Crystal; Symmetry; Case; Theory; Remark; Heat of formation [eV per atom]; experiment
Gd2Ti1.5Sn0.5O7; Fd-3m; random-alloy phase; DFT-r2SCAN; -; -3.39; -
InTa0.25Nb0.75O4; P2/c; random alloy; DFT-r2SCAN; -; -2.54; -
Sr0.375Ba0.625Gd2O4; Pnma; random-alloy phase; DFT-r2SCAN; -; -3.49; -
Sc2GeSiO7; C2/m; random-alloy phase; DFT-r2SCAN; -; -3.10; -
ZnSn0.125Si0.875As2; I-42d; random-alloy phase; r2SCAN+rVV10; -; -0.26; -
SrMg2O3; Immm; -; DFT-r2SCAN; -; -2.90; -
Ba3V0.2Nb1.8O8; R-3m; random-alloy phase; DFT-r2SCAN; -; -3.16; -
PbSnIBr3; Cmcm; -; r2SCAN+rVV10; -; -0.80; -
Hf2Ge0.25Ni0.75; I4/mcm; random-alloy phase; DFT-r2SCAN; -; -0.39; -
Sc0.233Sr0.767Ge; Cmcm; random-alloy phase; DFT-r2SCAN; -; -0.66; -
MgAu2HF11; P21/c; -; r2SCAN+rVV10; -; -1.73; -
Pd3Si; Pnma; -; DFT-r2SCAN; -; -0.61; formation enthalpy = -0.655 eV/atom (298 K)
Y0.762Mg0.238NiSb; F-43m; random-alloy phase; DFT-r2SCAN; -; -0.83; -
Al3.733Sb0.267C3; R-3m; random-alloy phase; DFT-r2SCAN; -; -0.05; -
Y0.5Sn0.5MgCu4; F-43m; random-alloy phase; DFT-r2SCAN; -; -0.15; -
ZnSn0.125Ge0.875P2; I-42d; random alloy; DFT-r2SCAN; -; -0.28; -
Ba2BiCoO6; I4/mmm; -; DFT-r2SCAN; -; -1.95; -
SrMn7O12; Im-3; -; DFT-r2SCAN; -; -2.23; -
luzonite-type InGa3P4; P-43m; -; DFT-r2SCAN; -; -0.46; -
ZrIr0.75Pd0.25Ge; Pnma; random-alloy phase; DFT-r2SCAN; -; -0.95; -
Cu0.75Ag0.25GaSe2; I-42d; random-alloy phase; DFT-r2SCAN; -; -0.56; -
W0.95Pt0.05Se2; P63/mmc; random alloy; r2SCAN+rVV10; -; -0.56; -
Cd0.75Sn0.25S; P63mc; random alloy; r2SCAN+rVV10; The cell didn't keep the structure that is given, since its atoms moved up to 2.0 Å from their sites and it was strained by 5%, so its values are those of a distorted form; -0.64; -
MgW0.1Mo0.9O4; P2/c; random-alloy phase; DFT-r2SCAN; -; -2.50; -
Nb2VS6; C2/m; -; r2SCAN+rVV10; -; -1.15; -
HfN0.733C0.267; Fm-3m; random-alloy phase; DFT-r2SCAN; -; -1.72; -
Cr1.5Nb1.5B4; Immm; random-alloy phase; DFT-r2SCAN; -; -0.53; -
CuAl0.367Sc0.633O2; R-3m; random alloy; DFT-r2SCAN; -; -2.44; -
Pb0.756Cd0.244S; Fm-3m; random-alloy phase; r2SCAN+rVV10; -; -0.67; -
InGaSe (62.5% In); P63/mmc; random-alloy phase; r2SCAN+rVV10; -; -0.65; -
CuAl0.5Rh0.5O2; R-3m; random-alloy phase; DFT-r2SCAN; -; -1.54; -
Y0.125Bi0.875VO4; I41/amd; random alloy; DFT-r2SCAN; -; -2.26; -